Relaxed structures from a DFT study of an O vacancy near the interface of orthorhombic Hf0.5Zr0.5O2(100) on amorphous Al2O3

They can include metastable forms and reference structures, such as a clean host or a free molecule. Learned potentials proposed many of the starting structures, and made any amorphous part.

A periodic cell (Al54Hf25O180Zr25), relaxed in r2SCAN:
284
Lattice="11.3069 0 0 0.0483 11.343 0 0 0 24.4208" pbc="T T T"
O 7.123 3.96 0.006
O 6.206 1.6 0.066
O 1.391 3.418 0.135
O 8.628 6.126 0.145
O 3.638 8.183 0.131
O 7.532 8.704 0.132
O 4.5 10.777 0.094
O 4.706 4.484 0.208
O 10.106 10.083 0.387
O 9.025 2.186 0.508
O 11.145 6.447 0.494
O 1.833 10.995 0.523
Zr 6.44 11.104 0.94
Zr 1.918 1.665 1.125
Zr 8.874 4.253 1.131
Zr 4.159 6.385 1.062
Zr 11.116 8.309 1.23
Hf 5.55 3.042 1.444
Hf 1.083 5.068 1.413
Hf 9.891 0.62 1.544
Hf 7.563 7.215 1.507
Hf 3.266 9.741 1.471
O 3.795 1.822 1.787
O 8.182 10.953 1.965
O 10.66 4.045 2.063
O 1.561 8.603 2.066
O 5.941 6.166 2.223
O 9.452 7.921 2.412
O 0.428 1.137 2.488
O 7.317 3.41 2.541
O 2.803 5.638 2.524
O 5.104 10.213 2.471
O 6.074 1.218 2.689
O 3.876 7.998 2.735
O 1.642 3.393 2.766
O 8.38 5.667 2.788
O 10.585 10.272 2.863
O 0.378 6.415 3.082
O 7.105 8.536 3.11
O 2.657 10.934 3.129
O 9.403 1.759 3.218
O 4.882 3.936 3.205
Zr 4.361 0.641 3.723
Zr 8.814 9.661 3.711
Zr 11.154 2.891 3.777
Zr 2.123 7.432 3.79
Zr 6.599 5.126 3.863
Hf 7.566 1.839 4.067
Hf 3.079 4.082 4.108
Hf 9.888 6.367 4.071
Hf 5.337 8.654 4.09
Hf 0.813 10.895 4.098
O 3.177 2.017 4.618
O 0.945 8.858 4.645
O 7.715 11.114 4.622
O 10.008 4.335 4.656
O 5.446 6.612 4.693
O 0.148 1.275 5.127
O 2.414 5.819 5.122
O 9.218 8.091 5.088
O 4.69 10.39 5.124
O 6.942 3.525 5.178
O 5.804 1.302 5.368
O 1.313 3.547 5.4
O 8.098 5.829 5.38
O 3.557 8.125 5.378
O 10.36 10.368 5.432
O 8.841 2.015 5.829
O 4.349 4.283 5.836
O 11.132 6.561 5.805
O 6.626 8.848 5.81
O 2.087 11.076 5.837
Zr 1.951 1.782 6.409
Zr 8.747 4.078 6.417
Zr 4.228 6.361 6.409
Zr 11.003 8.628 6.405
Zr 6.505 10.903 6.396
Hf 9.978 0.609 6.726
Hf 5.495 2.868 6.747
Hf 0.962 5.137 6.722
Hf 7.763 7.415 6.716
Hf 3.262 9.692 6.743
O 6.085 6.243 7.248
O 3.787 1.704 7.297
O 10.583 3.97 7.3
O 1.537 8.575 7.29
O 8.312 10.818 7.315
O 0.452 1.101 7.736
O 2.728 5.654 7.705
O 7.26 3.402 7.765
O 9.52 7.942 7.765
O 5.051 10.193 7.806
O 6.145 1.147 8.048
O 8.454 5.66 7.997
O 3.905 7.946 7.993
O 10.643 10.195 8.032
O 1.613 3.378 8.053
O 0.368 6.277 8.448
O 9.394 1.757 8.492
O 4.894 3.966 8.493
O 7.159 8.498 8.462
O 2.683 10.794 8.499
Zr 6.625 5.149 9.022
Zr 2.115 7.377 9.004
Zr 4.386 0.571 9.062
Zr 11.107 2.854 9.061
Zr 8.838 9.712 9.091
Hf 0.821 10.809 9.298
Hf 7.605 1.841 9.433
Hf 3.097 3.981 9.372
Hf 9.879 6.388 9.359
Hf 5.379 8.573 9.406
O 5.363 6.528 9.822
O 3.174 1.945 9.94
O 0.903 8.797 9.907
O 10.074 4.362 10.016
O 7.697 11.164 9.992
O 2.431 5.708 10.233
O 0.18 1.177 10.303
O 7.019 3.576 10.36
O 9.283 8.107 10.42
O 4.724 10.319 10.521
O 8.057 5.88 10.561
O 3.498 8.052 10.635
O 10.271 10.441 10.64
O 5.724 1.336 10.746
O 1.298 3.457 10.728
O 6.768 8.888 11.025
O 8.88 2.01 11.186
O 4.357 4.205 11.23
O 11.111 6.606 11.176
O 2.079 10.892 11.177
Zr 1.847 1.53 11.547
Zr 4.086 6.259 11.622
Zr 8.611 4.157 11.682
Zr 11.033 8.758 11.65
Zr 6.498 10.858 11.737
Hf 0.773 5.042 11.87
Hf 7.86 7.413 11.973
Hf 3.362 9.518 12.096
Hf 9.978 0.603 12.211
Hf 5.317 2.718 12.249
O 5.894 6.819 12.338
O 10.45 4.133 12.687
O 2.33 5.868 12.732
O 3.407 1.94 12.756
O 1.473 8.512 12.787
O 8.421 10.67 12.774
O 0.352 1.645 12.948
O 7.08 3.385 12.988
O 8.302 5.711 13.124
O 9.642 8.075 13.133
O 11.116 10.361 13.098
O 5.164 9.782 13.186
O 6.121 0.891 13.27
O 3.782 7.675 13.334
O 9.399 2.009 13.95
Al 5.566 7.813 13.875
O 7.34 8.23 13.867
O 2.822 10.461 13.866
Al 10.947 2.991 13.989
O 1.361 3.82 13.992
Al 2.109 7.14 14.022
O 4.42 3.74 14.132
Al 8.636 9.48 14.146
Al 2.888 2.842 14.201
Al 1.166 9.897 14.199
Al 7.888 2.769 14.411
O 0.324 6.376 14.478
Al 10.182 7.348 14.736
Al 7.643 5.83 14.762
O 5.875 6.104 14.802
Al 6.471 0.306 14.907
Al 4.167 10.033 14.975
Al 4.473 5.116 15.18
O 2.782 5.785 15.33
O 1.657 8.41 15.27
O 8.014 4.21 15.444
Al 0.979 4.971 15.416
O 5.026 8.502 15.438
O 10.101 9.046 15.363
O 7.776 10.471 15.379
O 2.435 1.97 15.544
O 7.016 1.814 15.551
O 10.766 3.948 15.629
O 0.758 10.954 15.642
O 8.899 6.661 15.753
O 5.08 11.334 15.811
Al 1.741 0.798 16.527
O 3.176 10.062 16.528
Al 10.971 9.983 16.608
Al 9.304 4.102 16.675
O 4.491 4.853 16.945
Al 2.24 8.672 16.913
Al 5.259 7.876 17.063
Al 8.168 10.069 17.137
Al 7.353 1.966 17.249
O 1.244 5.267 17.23
O 9.087 2.413 17.276
Al 2.996 5.671 17.475
O 6.494 6.605 17.45
O 3.432 7.426 17.498
Al 4.378 11.036 17.497
O 9.809 10.955 17.464
O 0.541 1.375 17.737
Al 8.505 7.088 17.722
O 7.322 0.279 17.812
O 0.743 9.168 17.784
O 2.871 0.698 17.915
Al 6.014 4.88 17.897
O 5.329 9.418 17.882
O 6.464 3.21 17.977
O 8.821 5.188 17.995
Al 10.163 1.264 18.098
O 10.377 7.129 18.344
Al 0.303 5.88 18.607
O 5.064 0.165 19.097
Al 1.684 1.112 19.193
O 3.177 5.409 19.306
O 1.386 7.077 19.341
Al 0.098 8.364 19.308
Al 6.966 0.086 19.526
Al 5.02 9.355 19.599
O 10.198 2.072 19.729
O 1.682 2.881 19.734
O 10.859 4.732 19.708
O 5.9 5.004 19.659
O 7.973 6.916 19.718
O 3.23 9.225 19.825
Al 9.039 5.185 19.908
Al 3.131 7.286 19.936
O 4.998 7.567 19.863
O 0.574 11.18 20.002
O 8.737 0.156 20.179
Al 3.072 3.909 20.227
O 9.895 8.934 20.164
O 4.463 2.853 20.269
O 8.16 3.714 20.3
Al 6.316 6.534 20.329
O 6.799 1.65 20.35
Al 0.065 3.195 20.376
Al 6.298 3.408 20.395
O 6.484 9.982 20.384
Al 4.476 1.101 20.466
O 2.784 0.583 20.556
Al 8.605 1.977 20.639
Al 10.267 10.632 20.676
Al 2.074 10.262 20.761
O 0.902 8.89 20.971
Al 8.929 7.74 21.131
O 9.343 6.026 21.524
O 3.087 7.173 21.837
O 2.53 4.308 21.924
O 5.045 0.307 21.98
O 0.206 2.762 22.091
O 6.427 6.291 22.064
O 7.783 8.728 22.075
Al 6.372 10.298 22.125
O 6.21 3.552 22.228
O 8.727 2.083 22.41
O 0.493 6.366 22.409
Al 0.288 8.13 22.419
O 2.815 10.105 22.423
O 10.363 10.556 22.424
O 5.328 8.909 22.581
Al 2.14 5.9 22.663
Al 3.629 8.578 22.84
Al 1.788 2.979 22.888
O 9.894 7.986 22.925
Al 3.669 0.157 23.109
Al 6.619 7.79 23.128
Al 7.24 2.511 23.329
Al 10.066 6.012 23.275
O 2.746 1.614 23.377
Al 10.184 2.474 23.422
Al 6.056 4.997 23.381
Al 8.878 9.589 23.43
O 7.474 10.888 23.404
O 10.043 4.236 23.752
O 0.854 8.936 23.842
Al 0.286 10.683 23.834
O 11.169 1.106 24.223
O 5.932 6.685 24.329
O 2.431 5.845 24.38

A periodic cell (Al54Hf25O180Zr25, charge +1, net moment 1 μB), relaxed in r2SCAN:
284
Lattice="11.3069 0 0 0.0483 11.343 0 0 0 24.4208" pbc="T T T"
O 7.119 3.971 0.043
O 6.206 1.596 0.084
O 3.634 8.183 0.121
O 7.532 8.7 0.113
O 4.503 10.759 0.084
O 1.407 3.42 0.153
O 4.699 4.483 0.214
O 8.633 6.131 0.151
O 10.096 10.088 0.372
O 8.973 2.181 0.468
O 11.146 6.461 0.489
O 1.836 11 0.506
Zr 6.428 11.107 0.956
Zr 1.917 1.662 1.138
Zr 8.87 4.262 1.146
Zr 4.157 6.387 1.062
Zr 11.108 8.325 1.234
Hf 1.082 5.073 1.417
Hf 9.877 0.626 1.543
Hf 5.545 3.045 1.454
Hf 7.56 7.224 1.508
Hf 3.26 9.74 1.47
O 3.795 1.818 1.793
O 8.178 10.95 1.958
O 10.66 4.035 2.055
O 1.555 8.607 2.062
O 5.939 6.174 2.223
O 9.448 7.926 2.411
O 0.418 1.139 2.487
O 2.8 5.642 2.524
O 5.095 10.218 2.47
O 7.314 3.414 2.556
O 6.071 1.217 2.696
O 3.87 8.002 2.733
O 1.637 3.396 2.774
O 8.376 5.675 2.789
O 10.579 10.277 2.85
O 0.373 6.412 3.082
O 7.099 8.544 3.106
O 2.647 10.942 3.12
O 9.393 1.766 3.205
O 4.877 3.941 3.21
Zr 4.355 0.643 3.728
Zr 8.812 9.664 3.714
Zr 11.15 2.893 3.781
Zr 2.118 7.432 3.791
Zr 6.595 5.13 3.866
Hf 7.56 1.846 4.075
Hf 3.074 4.085 4.114
Hf 9.885 6.37 4.076
Hf 5.332 8.653 4.092
Hf 0.806 10.896 4.096
O 3.17 2.02 4.62
O 0.937 8.859 4.641
O 7.713 11.118 4.621
O 10.001 4.337 4.654
O 5.44 6.613 4.696
O 0.142 1.276 5.126
O 2.408 5.822 5.126
O 9.212 8.094 5.09
O 4.686 10.389 5.123
O 6.934 3.532 5.189
O 5.798 1.304 5.368
O 1.305 3.549 5.403
O 8.094 5.832 5.384
O 3.551 8.126 5.379
O 10.356 10.37 5.427
O 8.838 2.02 5.828
O 4.341 4.285 5.841
O 11.126 6.562 5.809
O 6.621 8.848 5.81
O 2.083 11.077 5.835
Zr 1.945 1.784 6.409
Zr 8.741 4.082 6.42
Zr 4.222 6.362 6.412
Zr 10.999 8.629 6.404
Zr 6.502 10.903 6.393
Hf 9.973 0.61 6.726
Hf 5.492 2.872 6.749
Hf 0.957 5.138 6.726
Hf 7.757 7.416 6.72
Hf 3.256 9.693 6.743
O 3.784 1.704 7.295
O 10.576 3.974 7.303
O 6.077 6.247 7.255
O 1.531 8.575 7.293
O 8.311 10.813 7.311
O 0.447 1.101 7.739
O 2.724 5.652 7.714
O 7.257 3.404 7.777
O 9.516 7.944 7.77
O 5.045 10.193 7.806
O 6.146 1.145 8.038
O 1.606 3.378 8.05
O 8.445 5.664 8.006
O 3.897 7.947 7.999
O 10.641 10.194 8.032
O 9.389 1.755 8.492
O 4.89 3.969 8.495
O 0.362 6.278 8.456
O 7.155 8.501 8.468
O 2.678 10.794 8.503
Zr 4.383 0.575 9.049
Zr 6.614 5.152 9.028
Zr 2.109 7.38 9.008
Zr 11.101 2.854 9.057
Zr 8.838 9.708 9.085
Hf 0.816 10.807 9.299
Hf 7.595 1.849 9.428
Hf 3.087 3.994 9.365
Hf 9.874 6.389 9.364
Hf 5.372 8.574 9.406
O 5.356 6.533 9.834
O 3.175 1.953 9.932
O 0.9 8.796 9.917
O 10.063 4.362 10.013
O 7.697 11.164 9.982
O 2.419 5.716 10.242
O 0.171 1.174 10.312
O 6.992 3.576 10.379
O 9.274 8.108 10.433
O 4.722 10.324 10.525
O 8.048 5.878 10.576
O 3.496 8.06 10.65
O 10.278 10.432 10.643
O 5.721 1.339 10.717
O 1.292 3.458 10.717
O 6.753 8.882 11.035
O 8.871 2.017 11.186
O 4.335 4.22 11.229
O 11.096 6.606 11.195
O 2.079 10.893 11.19
Zr 1.862 1.536 11.532
Zr 4.078 6.269 11.631
Zr 8.614 4.162 11.68
Zr 11.033 8.752 11.657
Zr 6.502 10.86 11.711
Hf 0.777 5.038 11.871
Hf 7.856 7.411 11.983
Hf 3.374 9.531 12.104
Hf 9.992 0.607 12.184
Hf 5.33 2.736 12.211
O 5.895 6.804 12.361
O 10.443 4.121 12.68
O 2.311 5.912 12.733
O 8.417 10.68 12.743
O 3.415 1.949 12.752
O 1.477 8.534 12.8
O 0.37 1.63 12.944
O 7.08 3.41 12.994
O 11.088 10.354 13.129
O 6.104 0.922 13.223
O 8.329 5.725 13.156
O 9.645 8.088 13.163
O 5.177 9.797 13.214
O 3.787 7.689 13.363
O 9.412 1.988 13.938
O 1.359 3.859 13.918
Al 5.581 7.811 13.885
O 7.344 8.248 13.868
O 2.836 10.468 13.886
Al 10.963 2.972 13.963
Al 2.096 7.163 14.029
O 4.412 3.759 14.124
Al 8.64 9.496 14.102
Al 2.879 2.872 14.173
Al 1.178 9.92 14.188
Al 7.907 2.757 14.383
O 0.29 6.383 14.525
Al 6.405 0.338 14.847
Al 7.65 5.781 14.782
O 5.894 6.088 14.833
Al 10.148 7.355 14.771
Al 4.176 10.004 14.986
Al 4.466 5.125 15.177
O 2.77 5.792 15.337
O 1.625 8.427 15.285
O 7.739 10.512 15.311
Al 0.983 4.958 15.4
O 10.014 9.05 15.431
O 7.001 1.819 15.512
O 8.087 4.172 15.454
O 5.063 8.486 15.459
O 2.341 2.09 15.551
O 10.816 3.875 15.623
O 0.767 10.978 15.639
O 5.007 0.005 15.802
O 8.852 6.675 15.821
Al 1.666 0.892 16.52
O 3.223 10 16.558
Al 10.989 9.991 16.59
Al 9.378 3.964 16.677
O 4.477 4.879 16.948
Al 2.232 8.661 16.928
Al 8.156 10.296 17.014
Al 5.268 7.862 17.084
Al 7.33 2.002 17.204
O 1.227 5.258 17.226
O 9.079 2.322 17.31
O 9.786 10.922 17.444
Al 2.972 5.673 17.469
O 6.558 6.586 17.474
O 3.441 7.42 17.516
Al 4.358 11.047 17.486
Al 8.548 6.796 17.729
O 7.254 0.321 17.771
O 0.472 1.362 17.769
O 0.732 9.181 17.782
O 2.835 0.714 17.867
O 6.45 3.23 17.934
Al 5.964 4.871 17.921
O 5.422 9.413 17.884
O 8.943 5.048 18.012
Al 10.109 1.193 18.249
O 10.349 7.134 18.29
Al 0.289 5.884 18.591
O 5.042 0.169 19.09
Al 1.664 1.12 19.177
O 3.172 5.418 19.303
O 1.374 7.096 19.302
Al 0.083 8.373 19.29
Al 6.948 0.122 19.498
Al 5.05 9.357 19.596
O 1.705 2.892 19.721
O 5.88 4.984 19.68
O 8.016 6.852 19.681
O 10.225 2.165 19.78
O 10.903 4.787 19.774
O 5.03 7.565 19.842
O 3.248 9.223 19.807
Al 3.139 7.289 19.914
O 8.825 0.223 19.974
Al 9.081 5.151 19.977
O 0.552 11.18 19.976
O 9.864 8.934 20.126
Al 3.089 3.918 20.23
O 4.471 2.846 20.293
O 8.137 3.731 20.323
Al 6.335 6.515 20.329
O 6.827 1.651 20.354
Al 0.12 3.24 20.415
O 6.52 10.019 20.375
O 2.759 0.576 20.526
Al 4.444 1.093 20.469
Al 6.292 3.403 20.468
Al 8.624 2.017 20.636
Al 2.073 10.255 20.742
Al 10.267 10.623 20.659
O 0.878 8.898 20.95
Al 8.947 7.732 21.15
O 9.334 6.019 21.558
O 3.08 7.184 21.815
O 2.548 4.319 21.923
O 5.019 0.298 21.967
O 0.245 2.784 22.116
O 6.436 6.275 22.06
O 7.772 8.71 22.051
Al 6.352 10.31 22.124
O 6.242 3.525 22.277
O 8.759 2.072 22.395
O 0.496 6.367 22.404
Al 0.299 8.128 22.415
O 2.807 10.104 22.404
O 10.329 10.578 22.403
O 5.323 8.903 22.549
Al 2.147 5.909 22.659
Al 3.626 8.581 22.833
Al 1.823 2.998 22.912
O 9.897 8.001 22.893
Al 3.656 0.149 23.119
Al 6.614 7.784 23.117
Al 10.074 6.014 23.301
O 2.761 1.619 23.378
Al 7.314 2.494 23.405
Al 10.204 2.481 23.417
Al 6.059 4.986 23.399
Al 8.863 9.595 23.421
O 7.468 10.89 23.384
O 10.045 4.236 23.762
O 0.845 8.951 23.829
Al 0.272 10.693 23.825
O 11.159 1.113 24.23
O 5.927 6.683 24.321
O 2.428 5.849 24.376

A periodic cell (Al54Hf25O180Zr25, charge +1, net moment 1 μB), relaxed in r2SCAN:
284
Lattice="11.3069 0 0 0.0483 11.343 0 0 0 24.4208" pbc="T T T"
O 7.131 3.968 0.018
O 6.208 1.593 0.081
O 3.636 8.178 0.108
O 7.546 8.688 0.105
O 4.512 10.753 0.07
O 1.42 3.411 0.154
O 4.707 4.476 0.213
O 8.649 6.124 0.158
O 10.104 10.077 0.374
O 9 2.179 0.488
O 11.165 6.458 0.478
O 1.856 10.995 0.485
Zr 6.433 11.104 0.957
Zr 1.926 1.652 1.135
Zr 8.876 4.254 1.148
Zr 4.164 6.383 1.053
Zr 11.116 8.317 1.228
Hf 1.093 5.068 1.407
Hf 9.886 0.618 1.547
Hf 5.549 3.042 1.455
Hf 7.57 7.218 1.504
Hf 3.271 9.733 1.462
O 3.804 1.815 1.787
O 8.184 10.945 1.956
O 10.67 4.045 2.058
O 1.562 8.61 2.057
O 5.946 6.171 2.218
O 9.457 7.923 2.408
O 0.429 1.133 2.482
O 7.319 3.411 2.549
O 2.807 5.64 2.513
O 5.103 10.215 2.462
O 6.078 1.213 2.699
O 3.878 8 2.73
O 1.646 3.394 2.774
O 8.382 5.671 2.793
O 10.584 10.275 2.859
O 0.382 6.417 3.076
O 7.107 8.54 3.105
O 2.655 10.941 3.111
O 9.403 1.764 3.209
O 4.884 3.94 3.209
Zr 4.362 0.638 3.731
Zr 8.818 9.657 3.718
Zr 11.16 2.891 3.781
Zr 2.125 7.43 3.789
Zr 6.601 5.128 3.866
Hf 7.569 1.842 4.077
Hf 3.081 4.082 4.113
Hf 9.895 6.366 4.076
Hf 5.341 8.648 4.094
Hf 0.817 10.892 4.1
O 3.183 2.018 4.62
O 0.951 8.856 4.645
O 7.726 11.115 4.625
O 10.012 4.335 4.656
O 5.447 6.611 4.695
O 0.155 1.273 5.123
O 2.418 5.821 5.122
O 9.223 8.09 5.09
O 4.697 10.385 5.122
O 6.944 3.529 5.185
O 5.81 1.3 5.373
O 1.316 3.547 5.404
O 8.102 5.83 5.388
O 3.561 8.124 5.387
O 10.371 10.365 5.438
O 8.848 2.017 5.83
O 4.351 4.283 5.843
O 11.139 6.561 5.809
O 6.631 8.845 5.812
O 2.099 11.074 5.836
Zr 1.954 1.781 6.412
Zr 8.75 4.08 6.424
Zr 4.23 6.359 6.417
Zr 11.008 8.624 6.41
Zr 6.513 10.899 6.399
Hf 9.98 0.606 6.731
Hf 0.967 5.136 6.729
Hf 7.765 7.413 6.726
Hf 5.5 2.868 6.752
Hf 3.265 9.69 6.751
O 3.793 1.699 7.301
O 10.587 3.974 7.303
O 6.085 6.245 7.258
O 1.538 8.581 7.305
O 8.318 10.809 7.32
O 0.455 1.097 7.733
O 2.732 5.653 7.717
O 7.264 3.403 7.775
O 9.523 7.942 7.772
O 5.054 10.192 7.814
O 6.157 1.142 8.045
O 8.453 5.663 8.01
O 3.905 7.947 8.014
O 10.647 10.191 8.047
O 1.619 3.376 8.053
O 9.398 1.754 8.495
O 4.897 3.967 8.5
O 0.372 6.28 8.458
O 7.16 8.497 8.478
O 2.687 10.792 8.516
Zr 6.624 5.15 9.032
Zr 2.117 7.379 9.021
Zr 4.395 0.571 9.059
Zr 11.111 2.85 9.06
Zr 8.846 9.699 9.099
Hf 0.826 10.793 9.307
Hf 7.608 1.842 9.435
Hf 3.096 3.991 9.372
Hf 9.886 6.382 9.372
Hf 5.379 8.572 9.424
O 5.363 6.532 9.84
O 3.188 1.951 9.941
O 0.91 8.792 9.935
O 10.064 4.354 10.009
O 7.709 11.158 10.001
O 2.431 5.715 10.25
O 0.19 1.164 10.299
O 7.005 3.571 10.374
O 9.288 8.1 10.435
O 4.735 10.322 10.549
O 8.057 5.872 10.58
O 5.731 1.336 10.721
O 1.298 3.458 10.718
O 3.503 8.07 10.678
O 10.277 10.427 10.669
O 6.772 8.879 11.053
O 8.879 2.002 11.196
O 4.341 4.215 11.243
O 11.114 6.603 11.2
O 2.093 10.88 11.221
Zr 1.86 1.526 11.528
Zr 4.088 6.272 11.642
Zr 8.618 4.149 11.683
Zr 11.045 8.749 11.678
Zr 6.509 10.855 11.72
Hf 0.802 5.04 11.88
Hf 7.869 7.396 11.991
Hf 9.99 0.59 12.223
Hf 5.325 2.72 12.22
Hf 3.386 9.531 12.156
O 5.901 6.803 12.367
O 10.447 4.13 12.674
O 2.33 5.932 12.743
O 3.405 1.937 12.76
O 8.413 10.683 12.823
O 0.373 1.639 12.942
O 1.48 8.532 12.86
O 7.077 3.39 12.998
O 9.646 8.064 13.145
O 11.117 10.36 13.14
O 6.092 0.913 13.223
O 8.321 5.696 13.158
O 5.199 9.796 13.255
O 3.805 7.695 13.382
O 9.422 1.987 13.941
O 1.352 3.9 13.88
Al 5.59 7.805 13.897
O 7.356 8.202 13.888
Al 10.966 2.983 13.953
O 2.846 10.449 13.97
O 4.404 3.726 14.144
Al 2.125 7.166 14.071
Al 2.848 2.882 14.153
Al 8.615 9.471 14.167
Al 1.175 9.899 14.244
Al 7.905 2.732 14.385
O 0.33 6.403 14.553
Al 10.158 7.332 14.748
Al 6.393 0.29 14.836
Al 7.657 5.751 14.792
O 5.895 6.071 14.833
Al 4.172 9.969 15.072
Al 4.476 5.101 15.182
Al 0.992 4.952 15.407
O 2.792 5.782 15.351
O 1.741 8.438 15.357
O 10.053 9.022 15.384
O 7.622 10.395 15.388
O 7.019 1.762 15.5
O 2.175 2.136 15.501
O 8.079 4.134 15.474
O 5.08 8.468 15.489
O 10.823 3.862 15.622
O 0.722 10.952 15.69
O 4.947 0.082 15.787
O 8.889 6.628 15.795
Al 1.461 0.993 16.502
Al 10.891 9.973 16.635
Al 9.386 3.923 16.693
O 3.37 9.964 16.765
O 4.483 4.823 16.945
Al 2.271 8.667 17.03
Al 5.404 7.786 17.078
Al 7.832 10.065 17.141
Al 7.326 1.955 17.191
O 1.254 5.227 17.227
O 9.056 2.285 17.336
Al 4.156 0.026 17.408
O 6.613 6.456 17.432
Al 3.001 5.663 17.464
O 3.533 7.404 17.547
O 9.613 10.788 17.487
Al 8.583 6.799 17.703
O 7.206 0.307 17.806
O 2.715 0.918 17.793
O 0.319 1.299 17.808
O 0.722 9.207 17.799
Al 5.974 4.803 17.911
O 6.063 9.24 17.852
O 6.417 3.149 17.955
O 8.981 5.032 18.012
Al 9.96 1.072 18.321
O 10.384 7.114 18.294
Al 0.323 5.871 18.587
O 4.953 0.037 19.009
Al 1.569 1.129 19.184
O 1.427 7.109 19.239
O 3.185 5.395 19.297
Al 0.091 8.355 19.279
Al 5.149 9.4 19.43
Al 7.036 0.128 19.531
O 1.673 2.886 19.721
O 5.861 4.967 19.667
O 8.034 6.821 19.684
O 3.305 9.218 19.721
O 10.203 2.185 19.802
O 10.92 4.806 19.791
O 5.09 7.593 19.773
O 8.87 0.239 19.941
Al 3.204 7.293 19.859
Al 9.085 5.155 19.965
O 0.538 11.163 19.992
O 9.875 8.912 20.138
O 4.459 2.792 20.241
Al 3.084 3.89 20.211
O 8.111 3.748 20.326
Al 6.347 6.502 20.305
O 2.742 0.549 20.449
Al 4.426 1.036 20.425
O 6.826 1.636 20.364
Al 0.102 3.253 20.43
O 6.527 10.067 20.386
Al 6.267 3.39 20.451
Al 8.626 2.064 20.658
Al 2.108 10.218 20.693
Al 10.282 10.589 20.671
O 0.904 8.874 20.928
Al 8.955 7.706 21.154
O 9.341 5.997 21.569
O 3.116 7.175 21.777
O 4.994 0.294 21.945
O 2.562 4.301 21.908
O 6.424 6.266 22.041
O 7.781 8.693 22.04
O 0.241 2.784 22.126
Al 6.325 10.313 22.13
O 6.205 3.514 22.262
O 8.745 2.077 22.411
O 0.519 6.361 22.389
Al 0.314 8.118 22.403
O 2.825 10.086 22.363
O 10.313 10.568 22.407
Al 2.174 5.904 22.63
O 5.335 8.893 22.556
Al 3.64 8.566 22.813
Al 1.824 2.995 22.909
O 9.911 7.988 22.89
Al 3.642 0.134 23.114
Al 6.623 7.773 23.104
Al 10.087 6.006 23.301
O 2.755 1.608 23.359
Al 7.28 2.497 23.383
Al 10.204 2.477 23.432
Al 6.055 4.983 23.387
Al 8.862 9.582 23.416
O 7.459 10.881 23.377
O 10.06 4.231 23.77
O 0.854 8.95 23.815
Al 0.274 10.685 23.821
O 11.165 1.1 24.226
O 5.938 6.673 24.311
O 2.445 5.838 24.353
